Calculated properties

When an orthorhombic (Pca2_1) Hf₀.₅Zr₀.₅O₂(001) ferroelectric capacitor with Ta-terminated TaN(111) electrodes at zero bias (8 cation monolayers, ordered alloy, rock-salt TaN coherently strained to the film, ideal abrupt single-domain model, polarization with respect to cubic fluorite (Fm-3m), O-deficient top interface with 1/2 O missing per outermost cation, P away from the top interface) is calculated with r2SCAN+rVV10 (remark: not checked against measurements; an electrode reconstructed), the out-of-plane polarization at the film center normalized to the bulk value is 108 %.
When a Ba substitutional on Hf complexed with a Ta substitutional on Hf in monoclinic hafnium(IV) oxide in P2₁/c, #14 (total spin moment of 1 μB in the -2 charge state and 2 μB in the -3 charge state) is calculated with HISS (remark: the spin is unsure; the pair isn't bound at some charges; such barriers missed their lab check, and real ones can be far lower), the classical electron-capture energy barrier from the crossing of the configuration-coordinate curves, initial charge -2 is 0.12 eV and the electron capture barrier from Marcus theory (initial charge state -2) is 0.12 eV.
We ran r2SCAN on a Zn atom (bonded to 4 O; 2.86 Å from the defect) at an O vacancy (charge +2; the missing O was bonded to 1 In and 3 Zn; nearest metals Zn at 2.0 Å, Zn at 2.0 Å, In at 2.4 Å, Zn at 2.5 Å and Zn at 2.9 Å) in amorphous oxide with a metal composition of In:Ga:Zn = 1:3:6 (remark: such values missed their lab check; a learned potential made the glass) and found that its QCC C_Q for Zn-67 is -30.9 MHz and its asymmetry ηQ of the quadrupole coupling tensor is 0.77.
When the (21-31) twin boundary in hcp ruthenium containing chlorine impurities (on Ru sites, solute coverage 1.07 atoms/nm²) is calculated with PBEsol + Landauer transport (remark: the same calculation in r2SCAN missed its lab check on pure metals' clean boundaries; may not be converged), the impurity-induced excess boundary resistance (resistance × area) is 0.050 fΩ m², the areal resistance is 0.817 fΩ m², the electron reflection coefficient R (mean) is 55.2 % and the specific Landauer conductance (per unit area) is 0.6763 ×10¹⁵ S/m².